Computed values

crystal, theory, remark, result
amorphous 41.9Al2O3·29.1La2O3·29.1BaO, r2SCAN+rVV10, a learned potential made the glass; this method failed its lab check; its conductivities tend to be low, κAF(600 K) 0.793 W/m-K
amorphous Ge48Se32S20, r2SCAN+rVV10, a learned potential made the glass; this method failed its lab check; its conductivities tend to be low, κAF(100 K) 0.179 W/m-K; κAF(150 K) 0.195 W/m-K; κAF(200 K) 0.202 W/m-K; κAF(250 K) 0.206 W/m-K; κAF(400 K) 0.210 W/m-K; κAF(500 K) 0.211 W/m-K
amorphous Si41Al38Ca21 oxynitride with 50% N, r2SCAN+rVV10, a learned potential made the glass; this method failed its lab check; its conductivities tend to be low, κAF(100 K) 0.481 W/m-K; κAF(150 K) 0.738 W/m-K; κAF(200 K) 0.927 W/m-K; κAF(250 K) 1.06 W/m-K; κAF(400 K) 1.29 W/m-K; κAF(500 K) 1.37 W/m-K
amorphous 85HfO2·15ZrO2, r2SCAN+rVV10, a learned potential made the glass; this method failed its lab check; its conductivities tend to be low, κAF(100 K) 0.430 W/m-K; κAF(150 K) 0.601 W/m-K; κAF(200 K) 0.731 W/m-K; κAF(250 K) 0.826 W/m-K; κAF(400 K) 0.979 W/m-K; κAF(500 K) 1.03 W/m-K
amorphous 31.6Ta2O5·52.6HfO2·15.8SiO2, r2SCAN+rVV10, a learned potential made the glass; this method failed its lab check; its conductivities tend to be low, κAF(600 K) 0.790 W/m-K
amorphous Zr0.34La0.31Mg0.24Hf0.11O1.332N0.182, r2SCAN+rVV10, a learned potential made the glass; this method failed its lab check; its conductivities tend to be low, κAF(100 K) 0.406 W/m-K; κAF(150 K) 0.569 W/m-K; κAF(200 K) 0.684 W/m-K; κAF(250 K) 0.763 W/m-K; κAF(400 K) 0.881 W/m-K; κAF(500 K) 0.916 W/m-K
amorphous Zn66Al34 oxide, r2SCAN+rVV10, a learned potential made the glass; this method failed its lab check; its conductivities tend to be low, κAF(600 K) 0.895 W/m-K
amorphous As22Te78, r2SCAN+rVV10, a learned potential made the glass; this method failed its lab check; its conductivities tend to be low, κAF(600 K) 0.131 W/m-K
amorphous 61SiO2·39MgO, r2SCAN+rVV10, a learned potential made the glass; this method failed its lab check; its conductivities tend to be low, κAF(100 K) 0.485 W/m-K; κAF(150 K) 0.695 W/m-K; κAF(200 K) 0.840 W/m-K; κAF(250 K) 0.941 W/m-K; κAF(400 K) 1.11 W/m-K; κAF(500 K) 1.17 W/m-K
amorphous 45La2O3·35.1Bi2O3·19.8HfO2, r2SCAN+rVV10, a learned potential made the glass; this method failed its lab check; its conductivities tend to be low, κAF(600 K) 0.680 W/m-K
amorphous Hf0.4La0.36Zr0.24O1.213N0.404, r2SCAN+rVV10, a learned potential made the glass; this method failed its lab check; its conductivities tend to be low, κAF(100 K) 0.399 W/m-K; κAF(150 K) 0.533 W/m-K; κAF(200 K) 0.630 W/m-K; κAF(250 K) 0.698 W/m-K; κAF(400 K) 0.802 W/m-K; κAF(500 K) 0.833 W/m-K
amorphous 27.4Bi2O3·47.1PbO·25.5BaO, r2SCAN+rVV10, a learned potential made the glass; this method failed its lab check; its conductivities tend to be low, κAF(100 K) 0.211 W/m-K; κAF(150 K) 0.264 W/m-K; κAF(200 K) 0.300 W/m-K; κAF(250 K) 0.325 W/m-K; κAF(400 K) 0.360 W/m-K; κAF(500 K) 0.371 W/m-K
amorphous Si9C63N6H22 (ρ = 2.760 g/cm³), r2SCAN+rVV10, a learned potential made the glass; the glass is under strong stress; this method failed its lab check; its conductivities tend to be low, κAF(600 K) 2.04 W/m-K
amorphous Ge8S56Se36, r2SCAN+rVV10, a learned potential made the glass; this method failed its lab check; its conductivities tend to be low, κAF(600 K) 0.129 W/m-K
amorphous C67Si33 at 2.208 g/cm³, r2SCAN+rVV10, a learned potential made the glass; this method failed its lab check; its conductivities tend to be low, κAF(600 K) 1.15 W/m-K
amorphous 88.3SnO2·7.3Ga2O3·4.5In2O3, r2SCAN+rVV10, a learned potential made the glass; this method failed its lab check; its conductivities tend to be low, κAF(600 K) 0.976 W/m-K